{"formula": "Zn4Se2STe", "sg": "I-42m", "xc": "HSE06", "mixing energy relative to Zn4Se3Te and Zn4S3Te in the I-42m structure [meV atom⁻¹]": -1.941}